Relaxed structures from a DFT study of Mo on Si's site at the C core of the Frank partial of vacancy type in SiC (P63mc)

They can include metastable forms and reference structures, such as a clean host or a free molecule. Learned potentials proposed many of the starting structures, and made any amorphous part.

The defect in the dipole's cell (C360MoSi359, charge +2), relaxed in r2SCAN:
720
Lattice="15.9459 -19.0004 0.0069 16.0182 19.0004 0.1043 0 0 12.3107" pbc="T T T"
Si 21.263 -10.874 0.046
C 15.936 -9.073 0.032
C 14.196 -6.488 0.049
C 21.252 -8.991 0.053
Si 19.472 -8.43 0.05
C 19.481 -6.544 0.071
Si 15.984 -5.93 0.067
Si 21.236 -5.862 0.075
C 16.03 -4.059 0.101
C 21.253 -3.997 0.094
C 10.71 -3.714 0.062
Si 17.796 -3.437 0.108
Si 12.555 -3.343 0.097
C 17.871 -1.564 0.147
Si 21.358 -0.913 0.149
C 8.988 2.885 0.111
Si 10.751 3.766 0.143
Si 21.248 3.988 0.146
Si 16.035 4.057 0.147
C 10.691 5.614 0.111
Si 7.12 5.769 0.064
C 21.275 5.849 0.107
C 16.009 5.929 0.12
Si 12.465 6.384 0.114
Si 17.771 6.569 0.114
C 7.127 7.665 0.063
C 12.47 8.258 0.095
C 17.768 8.462 0.092
Si 10.664 8.692 0.084
Si 15.992 9.078 0.091
C 10.665 10.568 0.065
C 12.688 -1.514 0.175
Si 10.985 -0.88 0.211
Si 16.134 -0.936 0.155
C 16.122 0.929 0.186
Si 14.391 1.551 0.196
Si 19.539 1.551 0.218
C 14.291 3.409 0.154
C 19.491 3.421 0.153
C 11.049 0.914 0.267
C 21.275 0.916 0.301
Si 9.257 1.064 0.321
Mo 6.494 0.308 1.098
C 25.26 0.461 1.348
C 7.999 -3.344 1.427
Si 4.455 -2.339 1.438
C 4.51 -0.391 1.414
Si 0.785 0.328 1.44
C 16.784 -16.751 1.478
C 18.617 -14.196 1.527
C 13.233 -14.037 1.505
Si 15.028 -13.486 1.518
C 15.042 -11.569 1.546
C 9.731 -11.1 1.521
Si 13.285 -10.823 1.539
C 7.946 -8.392 1.504
Si 11.516 -8.153 1.54
C 6.165 -5.685 1.484
Si 7.973 -5.261 1.472
C 2.63 -2.912 1.456
Si 24.228 -1.102 1.54
C 30.897 -0.305 1.544
Si 27.185 0.532 1.482
C 6.365 2.392 1.509
Si 2.655 2.888 1.482
Si 20.398 -13.5 1.556
C 20.401 -11.58 1.577
Si 18.604 -10.989 1.565
C 18.598 -9.093 1.583
C 13.266 -8.93 1.556
C 23.925 -8.742 1.602
Si 16.829 -8.455 1.578
Si 22.118 -8.299 1.597
C 16.844 -6.566 1.603
C 22.118 -6.434 1.611
C 11.52 -6.267 1.557
Si 18.611 -5.935 1.613
Si 13.342 -5.836 1.59
Si 23.866 -5.707 1.601
C 18.646 -4.063 1.64
C 13.396 -3.984 1.633
C 23.845 -3.888 1.598
Si 15.185 -3.42 1.645
Si 20.397 -3.403 1.641
Si 9.82 -3.034 1.601
Si 25.498 -2.973 1.594
C 29.113 -2.931 1.57
C 27.365 2.521 1.566
Si 29.185 3.028 1.581
Si 8.056 3.373 1.633
Si 23.877 3.798 1.578
C 8.039 5.249 1.617
C 23.932 5.645 1.59
Si 25.753 6.001 1.604
Si 9.787 6.119 1.643
Si 20.415 6.504 1.643
C 9.8 7.992 1.626
Si 7.984 8.386 1.606
C 15.123 8.423 1.634
C 20.417 8.388 1.623
Si 23.994 8.715 1.611
Si 13.332 8.946 1.63
Si 18.655 9.072 1.626
C 13.32 10.844 1.608
C 18.641 10.973 1.609
Si 11.512 11.304 1.602
Si 22.201 11.399 1.606
Si 16.857 11.629 1.606
C 11.498 13.217 1.59
C 16.842 13.553 1.587
Si 13.218 14.09 1.583
Si 18.636 14.161 1.583
Si 14.972 16.755 1.56
C 15.271 -1.554 1.691
C 20.489 -1.543 1.682
Si 13.548 -0.917 1.713
Si 18.731 -0.937 1.69
C 13.557 0.925 1.743
C 18.694 0.927 1.747
Si 16.959 1.562 1.725
C 11.675 3.321 1.695
C 16.894 3.438 1.69
C 22.092 3.359 1.689
Si 13.415 3.994 1.689
Si 18.642 4.054 1.687
C 13.371 5.842 1.658
C 18.639 5.93 1.657
Si 15.128 6.538 1.655
C 9.901 -1.181 1.753
Si 11.825 1.511 1.792
Si 22.167 1.513 1.879
C 8.696 -0.103 1.986
C 7.272 -0.632 2.62
Si 24.479 1.275 2.833
Si 7.179 -2.609 2.945
C 14.041 -16.691 3.011
Si 15.867 -16.094 3.022
Si 12.38 -13.298 3.048
Si 8.85 -7.865 3.045
C 8.835 -5.961 3.027
Si 5.308 -4.978 3.019
C 5.343 -3.017 2.988
C 1.71 -0.324 2.971
C 28.062 -0.269 3.044
Si 3.539 0.309 2.951
C 3.586 2.242 3.01
C 15.913 -14.171 3.053
Si 17.707 -13.549 3.069
C 17.717 -11.634 3.097
C 12.384 -11.384 3.073
Si 15.94 -10.967 3.09
Si 21.262 -10.874 3.125
Si 10.637 -10.574 3.063
C 15.935 -9.073 3.11
C 21.252 -8.991 3.131
C 10.602 -8.681 3.073
Si 14.179 -8.367 3.102
Si 19.472 -8.43 3.128
Si 24.8 -8.034 3.142
C 14.196 -6.488 3.126
C 19.481 -6.544 3.149
C 24.801 -6.166 3.139
Si 15.984 -5.93 3.144
Si 10.663 -5.582 3.095
Si 26.522 -5.264 3.136
C 10.704 -3.707 3.141
Si 22.992 -3.314 3.137
C 26.495 -3.335 3.13
Si 28.159 -2.332 3.104
C 23.155 -1.418 3.111
Si 29.957 0.357 3.08
Si 5.383 2.955 3.057
C 24.697 3.092 3.096
Si 26.542 3.324 3.115
C 5.378 4.895 3.091
C 26.601 5.247 3.139
Si 7.117 5.768 3.148
Si 23.074 6.325 3.141
C 7.127 7.664 3.143
C 23.076 8.201 3.148
C 10.664 10.568 3.144
C 21.303 10.84 3.148
C 15.974 10.981 3.149
Si 14.175 11.554 3.144
Si 19.536 11.575 3.146
C 14.148 13.495 3.125
C 19.526 13.5 3.127
Si 15.927 14.185 3.123
C 15.904 16.117 3.102
Si 17.722 16.746 3.096
Si 21.237 -5.862 3.153
C 16.03 -4.059 3.178
C 21.254 -3.997 3.172
Si 17.796 -3.437 3.185
Si 12.549 -3.341 3.174
C 17.869 -1.564 3.224
C 12.665 -1.511 3.244
Si 16.131 -0.935 3.231
Si 21.358 -0.913 3.227
C 8.973 2.869 3.188
C 14.291 3.409 3.231
C 19.491 3.421 3.231
Si 10.737 3.759 3.222
Si 21.249 3.988 3.223
Si 16.034 4.057 3.225
C 10.688 5.61 3.189
C 21.275 5.849 3.184
C 16.009 5.929 3.198
Si 12.462 6.382 3.193
Si 17.771 6.569 3.192
C 12.469 8.256 3.173
C 17.768 8.462 3.169
Si 10.663 8.691 3.164
Si 21.32 8.947 3.159
Si 15.992 9.077 3.169
Si 10.952 -0.881 3.292
C 11.003 0.908 3.338
C 16.119 0.929 3.262
Si 14.387 1.551 3.272
Si 19.54 1.551 3.295
C 21.275 0.916 3.379
Si 9.189 1.033 3.445
Si 6.256 0.279 4.361
C 25.259 0.461 4.425
C 7.998 -3.345 4.505
C 2.624 -2.905 4.532
Si 4.443 -2.318 4.517
C 4.459 -0.358 4.455
Si 0.775 0.326 4.519
C 16.78 -16.751 4.556
C 18.615 -14.196 4.605
C 13.232 -14.037 4.583
Si 15.028 -13.486 4.596
Si 20.396 -13.5 4.637
C 15.042 -11.569 4.624
C 9.731 -11.101 4.598
Si 18.604 -10.989 4.644
Si 13.285 -10.823 4.616
C 13.266 -8.93 4.633
C 7.945 -8.393 4.583
Si 11.515 -8.152 4.618
C 11.52 -6.266 4.634
C 6.164 -5.686 4.563
Si 7.971 -5.257 4.553
C 29.111 -2.932 4.648
Si 24.228 -1.102 4.618
C 30.89 -0.306 4.624
Si 27.185 0.532 4.561
C 6.33 2.295 4.567
C 27.365 2.521 4.644
Si 2.652 2.886 4.56
Si 14.969 16.754 4.639
C 20.4 -11.58 4.657
C 18.598 -9.093 4.66
C 23.925 -8.743 4.68
Si 16.829 -8.455 4.656
Si 22.119 -8.3 4.675
C 16.844 -6.566 4.68
C 22.118 -6.434 4.688
Si 18.611 -5.935 4.691
Si 13.342 -5.835 4.667
Si 23.866 -5.707 4.679
C 18.646 -4.063 4.717
C 13.395 -3.982 4.709
C 23.845 -3.888 4.676
Si 15.183 -3.419 4.721
Si 20.397 -3.403 4.718
Si 9.816 -3.025 4.688
Si 25.498 -2.974 4.671
Si 29.184 3.027 4.659
Si 8.031 3.323 4.709
Si 23.877 3.798 4.656
C 8.026 5.223 4.695
C 23.932 5.645 4.668
C 13.37 5.84 4.736
C 18.639 5.93 4.734
Si 25.753 6 4.682
Si 9.779 6.108 4.721
Si 15.127 6.537 4.733
Si 20.414 6.504 4.721
C 9.798 7.986 4.704
Si 7.983 8.384 4.685
C 15.123 8.422 4.712
C 20.416 8.387 4.702
Si 23.994 8.715 4.689
Si 13.331 8.945 4.708
Si 18.654 9.072 4.705
C 13.32 10.843 4.686
C 18.641 10.972 4.688
Si 11.512 11.303 4.681
Si 22.201 11.4 4.685
Si 16.857 11.63 4.684
C 11.497 13.217 4.668
C 16.841 13.554 4.665
Si 13.217 14.089 4.661
Si 18.634 14.165 4.662
C 15.266 -1.553 4.764
C 20.489 -1.543 4.759
Si 13.539 -0.917 4.785
Si 18.732 -0.937 4.766
C 13.549 0.925 4.813
C 18.693 0.927 4.823
Si 16.959 1.562 4.8
C 11.671 3.317 4.768
C 16.894 3.438 4.767
C 22.092 3.358 4.767
Si 13.411 3.991 4.764
Si 18.642 4.054 4.765
C 9.924 -1.184 4.866
Si 11.812 1.503 4.859
Si 22.167 1.513 4.957
C 8.74 -0.079 5.1
C 7.266 -0.564 5.654
Si 24.479 1.275 5.912
Si 7.168 -2.525 5.986
C 1.709 -0.325 6.049
Si 3.536 0.311 6.025
C 14.04 -16.691 6.089
Si 15.867 -16.094 6.101
C 15.912 -14.171 6.131
Si 17.707 -13.55 6.147
Si 12.38 -13.298 6.126
Si 10.637 -10.574 6.14
Si 8.849 -7.862 6.122
C 8.836 -5.96 6.103
Si 5.308 -4.961 6.094
C 5.341 -3.008 6.058
C 28.061 -0.269 6.123
C 3.577 2.241 6.091
Si 5.383 2.926 6.121
C 17.716 -11.634 6.175
C 12.384 -11.384 6.151
Si 15.94 -10.967 6.168
Si 21.263 -10.876 6.203
C 15.936 -9.073 6.188
C 21.253 -8.993 6.209
C 10.602 -8.68 6.15
Si 14.179 -8.367 6.179
Si 19.473 -8.43 6.206
Si 24.8 -8.035 6.22
C 14.197 -6.488 6.203
C 19.481 -6.544 6.227
C 24.801 -6.166 6.217
Si 15.984 -5.93 6.221
Si 21.237 -5.862 6.23
Si 10.664 -5.581 6.173
Si 26.522 -5.264 6.214
C 21.253 -3.997 6.249
C 10.708 -3.71 6.219
Si 22.992 -3.314 6.214
C 26.495 -3.335 6.208
Si 28.158 -2.332 6.182
C 23.155 -1.418 6.188
Si 29.956 0.357 6.16
C 24.697 3.093 6.174
Si 26.542 3.324 6.193
C 5.379 4.877 6.163
C 26.601 5.247 6.217
Si 7.115 5.757 6.222
Si 23.074 6.325 6.219
C 7.127 7.658 6.22
C 23.076 8.201 6.226
C 17.768 8.462 6.247
Si 10.662 8.688 6.241
Si 21.32 8.948 6.237
Si 15.992 9.078 6.246
C 10.664 10.566 6.221
C 21.303 10.841 6.226
C 15.974 10.981 6.227
Si 14.175 11.554 6.222
Si 19.536 11.579 6.223
C 14.148 13.495 6.203
C 19.527 13.503 6.203
Si 15.927 14.186 6.201
C 15.903 16.117 6.181
Si 17.72 16.747 6.174
C 16.03 -4.059 6.254
Si 17.796 -3.437 6.262
Si 12.551 -3.34 6.252
C 17.87 -1.564 6.299
C 12.682 -1.512 6.329
Si 16.132 -0.936 6.305
Si 21.358 -0.913 6.304
C 16.119 0.929 6.335
Si 14.387 1.55 6.343
C 8.982 2.869 6.267
C 14.29 3.409 6.306
C 19.491 3.421 6.308
Si 10.735 3.755 6.298
Si 21.248 3.988 6.301
Si 16.033 4.057 6.301
C 10.688 5.608 6.266
C 21.275 5.849 6.262
C 16.009 5.929 6.275
Si 12.461 6.38 6.27
Si 17.771 6.569 6.27
C 12.469 8.256 6.25
Si 10.975 -0.875 6.376
C 11.031 0.914 6.428
Si 19.539 1.551 6.372
C 21.274 0.916 6.456
Si 9.222 1.037 6.523
Si 6.329 0.248 7.384
C 4.487 -0.356 7.519
C 25.259 0.461 7.504
C 16.78 -16.752 7.636
C 6.165 -5.68 7.637
Si 7.97 -5.238 7.621
C 7.998 -3.324 7.564
C 2.628 -2.903 7.609
Si 4.449 -2.313 7.586
Si 0.78 0.326 7.596
Si 27.185 0.532 7.639
C 6.344 2.291 7.643
Si 2.652 2.885 7.637
C 18.615 -14.197 7.683
C 13.232 -14.037 7.661
Si 15.028 -13.486 7.674
Si 20.399 -13.509 7.709
C 15.042 -11.569 7.701
C 20.401 -11.585 7.733
C 9.731 -11.1 7.676
Si 18.605 -10.991 7.721
Si 13.285 -10.823 7.694
C 18.598 -9.094 7.738
C 13.267 -8.931 7.711
Si 16.83 -8.455 7.733
C 7.945 -8.391 7.66
Si 11.516 -8.153 7.695
C 11.522 -6.268 7.71
Si 13.343 -5.836 7.744
Si 25.498 -2.973 7.749
C 29.112 -2.932 7.726
Si 24.227 -1.102 7.695
C 30.893 -0.306 7.703
C 27.365 2.521 7.722
Si 29.185 3.027 7.737
Si 23.877 3.798 7.734
C 23.932 5.645 7.746
C 11.497 13.217 7.746
C 16.842 13.555 7.743
Si 13.218 14.09 7.739
Si 18.636 14.168 7.738
Si 14.97 16.755 7.717
C 23.925 -8.744 7.757
Si 22.119 -8.3 7.753
C 16.844 -6.566 7.757
C 22.119 -6.435 7.766
Si 18.611 -5.935 7.768
Si 23.866 -5.707 7.757
C 18.646 -4.063 7.795
C 13.399 -3.985 7.785
C 23.845 -3.888 7.754
Si 15.187 -3.42 7.798
Si 20.397 -3.403 7.796
Si 9.818 -3.023 7.761
C 15.279 -1.555 7.842
C 20.489 -1.543 7.836
Si 18.731 -0.937 7.843
Si 8.033 3.321 7.78
C 11.678 3.322 7.846
C 16.893 3.437 7.844
C 22.091 3.358 7.844
Si 13.414 3.994 7.841
Si 18.641 4.054 7.842
C 8.027 5.222 7.772
C 13.372 5.842 7.813
C 18.639 5.93 7.812
Si 25.753 6.001 7.76
Si 9.78 6.106 7.797
Si 15.128 6.538 7.81
Si 20.414 6.504 7.799
C 9.798 7.985 7.781
Si 7.983 8.382 7.76
C 15.123 8.423 7.789
C 20.416 8.388 7.779
Si 23.994 8.716 7.767
Si 13.331 8.945 7.785
Si 18.655 9.073 7.782
C 13.32 10.843 7.764
C 18.641 10.974 7.765
Si 11.512 11.303 7.758
Si 22.202 11.405 7.761
Si 16.858 11.631 7.762
C 9.939 -1.185 7.947
Si 13.558 -0.917 7.861
C 13.568 0.925 7.893
C 18.692 0.927 7.9
Si 11.838 1.511 7.933
Si 16.957 1.561 7.876
Si 22.166 1.513 8.034
C 8.751 -0.103 8.194
C 7.298 -0.575 8.735
Si 24.479 1.275 8.989
C 5.348 -3.006 9.133
Si 7.178 -2.532 9.057
C 1.725 -0.324 9.127
Si 3.562 0.311 9.088
C 14.041 -16.691 9.168
Si 15.868 -16.095 9.179
C 15.913 -14.172 9.209
Si 17.707 -13.55 9.224
Si 12.38 -13.298 9.204
C 12.384 -11.384 9.228
Si 15.94 -10.967 9.246
Si 10.637 -10.573 9.218
C 10.601 -8.679 9.227
Si 8.849 -7.86 9.198
C 8.836 -5.955 9.176
Si 10.667 -5.583 9.248
Si 5.312 -4.96 9.168
C 28.063 -0.269 9.202
Si 29.96 0.357 9.238
C 3.586 2.24 9.168
Si 5.39 2.923 9.184
C 5.383 4.875 9.241
C 17.717 -11.635 9.253
Si 21.264 -10.877 9.278
C 15.936 -9.073 9.265
C 21.253 -8.993 9.286
Si 14.179 -8.367 9.257
Si 19.473 -8.43 9.283
Si 24.8 -8.035 9.296
C 14.197 -6.488 9.281
C 19.481 -6.544 9.304
C 24.801 -6.166 9.295
Si 15.984 -5.93 9.299
Si 21.236 -5.862 9.308
Si 26.522 -5.264 9.291
C 16.031 -4.059 9.333
C 21.253 -3.997 9.327
C 10.715 -3.715 9.291
Si 17.796 -3.437 9.34
Si 12.558 -3.343 9.327
Si 22.992 -3.314 9.292
C 26.495 -3.335 9.286
Si 28.159 -2.331 9.26
C 23.154 -1.418 9.266
C 8.989 2.872 9.344
C 24.697 3.093 9.252
Si 26.542 3.324 9.271
C 26.601 5.247 9.294
C 10.69 5.61 9.343
Si 7.116 5.759 9.296
C 21.275 5.849 9.34
Si 23.073 6.325 9.296
Si 12.464 6.382 9.347
Si 17.771 6.57 9.347
C 7.127 7.659 9.297
C 23.076 8.201 9.304
C 12.469 8.257 9.328
C 17.768 8.462 9.325
Si 10.663 8.689 9.317
Si 21.32 8.949 9.314
Si 15.993 9.078 9.324
C 10.664 10.567 9.298
C 21.304 10.843 9.302
C 15.975 10.982 9.304
Si 14.176 11.554 9.299
Si 19.538 11.58 9.3
C 14.149 13.496 9.281
C 19.53 13.504 9.28
Si 15.929 14.187 9.278
C 15.907 16.118 9.259
Si 17.727 16.748 9.25
C 17.872 -1.565 9.378
C 12.703 -1.516 9.401
Si 11.007 -0.875 9.438
Si 16.135 -0.936 9.385
Si 21.357 -0.913 9.382
C 16.124 0.928 9.417
Si 14.394 1.551 9.424
C 14.292 3.409 9.385
C 19.49 3.421 9.386
Si 10.744 3.76 9.374
Si 21.248 3.988 9.378
Si 16.035 4.057 9.379
C 16.01 5.929 9.353
C 11.057 0.916 9.496
C 21.274 0.916 9.534
Si 19.538 1.55 9.45
Si 9.258 1.05 9.581
Si 6.345 0.274 10.444
C 8.01 -3.329 10.64
C 4.518 -0.354 10.599
C 25.26 0.461 10.581
C 16.786 -16.751 10.714
C 13.232 -14.037 10.738
C 7.946 -8.39 10.737
C 6.168 -5.68 10.714
Si 7.975 -5.247 10.698
C 2.637 -2.899 10.688
Si 4.462 -2.317 10.661
Si 0.794 0.328 10.672
Si 27.185 0.532 10.716
C 6.354 2.298 10.73
Si 2.657 2.885 10.712
C 18.618 -14.197 10.76
Si 15.028 -13.486 10.751
Si 20.398 -13.503 10.781
C 15.042 -11.569 10.779
C 20.401 -11.582 10.809
C 9.731 -11.1 10.753
Si 18.604 -10.99 10.798
Si 13.285 -10.823 10.772
C 18.598 -9.094 10.816
C 13.266 -8.93 10.789
C 23.925 -8.742 10.834
Si 16.829 -8.455 10.811
Si 22.118 -8.3 10.83
Si 11.516 -8.153 10.772
C 16.844 -6.566 10.836
C 22.118 -6.434 10.844
C 11.521 -6.268 10.789
Si 18.611 -5.935 10.846
Si 13.343 -5.836 10.822
Si 23.866 -5.707 10.834
C 23.845 -3.888 10.831
Si 9.836 -3.031 10.829
Si 25.498 -2.973 10.827
C 29.114 -2.931 10.804
Si 24.227 -1.102 10.773
C 30.902 -0.305 10.782
C 27.365 2.521 10.8
Si 29.185 3.028 10.814
Si 23.876 3.798 10.811
C 8.029 5.227 10.849
C 23.932 5.645 10.823
Si 25.753 6.001 10.837
Si 7.984 8.385 10.837
Si 23.994 8.716 10.844
C 13.321 10.844 10.841
C 18.642 10.974 10.842
Si 11.512 11.304 10.835
Si 22.203 11.404 10.838
Si 16.858 11.632 10.839
C 11.498 13.218 10.824
C 16.844 13.557 10.82
Si 13.219 14.09 10.816
Si 18.64 14.168 10.815
Si 14.974 16.755 10.795
C 18.646 -4.063 10.873
C 13.398 -3.984 10.865
Si 15.187 -3.42 10.878
Si 20.397 -3.403 10.874
C 15.278 -1.555 10.924
C 20.489 -1.543 10.915
Si 13.556 -0.919 10.943
Si 18.731 -0.937 10.923
Si 8.041 3.333 10.854
C 11.68 3.323 10.926
C 16.893 3.437 10.923
C 22.091 3.358 10.922
Si 13.418 3.995 10.92
Si 18.642 4.054 10.92
C 13.373 5.843 10.891
C 18.64 5.93 10.89
Si 9.783 6.11 10.874
Si 15.129 6.539 10.888
Si 20.415 6.505 10.876
C 9.798 7.987 10.859
C 15.124 8.423 10.867
C 20.417 8.388 10.856
Si 13.332 8.946 10.862
Si 18.655 9.073 10.859
C 9.986 -1.193 10.993
C 13.57 0.923 10.975
C 18.693 0.927 10.98
Si 11.844 1.513 11.011
Si 16.959 1.561 10.957
Si 22.166 1.513 11.112
C 8.826 -0.123 11.215
C 7.454 -0.577 11.77
Si 24.479 1.275 12.067
C 14.042 -16.69 12.244
Si 5.314 -4.968 12.246
C 5.357 -3.008 12.212
Si 7.198 -2.582 12.152
C 1.74 -0.325 12.211
Si 3.587 0.316 12.169
C 3.594 2.244 12.248
Si 15.869 -16.094 12.256
C 15.913 -14.171 12.286
Si 17.708 -13.549 12.302
Si 12.38 -13.298 12.281
C 17.717 -11.634 12.33
C 12.384 -11.384 12.306
Si 15.94 -10.967 12.323
Si 10.637 -10.574 12.295
C 10.602 -8.68 12.305
Si 14.179 -8.367 12.335
Si 8.85 -7.863 12.276
C 8.836 -5.958 12.256
Si 10.666 -5.584 12.327
Si 28.159 -2.331 12.337
C 23.155 -1.418 12.344
C 28.063 -0.268 12.278
Si 29.96 0.358 12.314
Si 5.386 2.954 12.262
C 24.697 3.093 12.329
Si 26.542 3.324 12.348
C 5.382 4.893 12.318
C 15.91 16.12 12.336
Si 17.732 16.745 12.33
Si 24.8 -8.034 12.374
C 24.801 -6.166 12.372
Si 26.523 -5.263 12.369
Si 22.992 -3.314 12.37
C 26.495 -3.334 12.363
C 26.601 5.247 12.372
Si 23.074 6.325 12.374
C 23.076 8.201 12.381
Si 21.321 8.948 12.391
C 21.304 10.842 12.379
C 15.975 10.982 12.381
Si 14.176 11.555 12.377
Si 19.538 11.578 12.377
C 14.15 13.496 12.358
C 19.531 13.503 12.358
Si 15.93 14.187 12.355
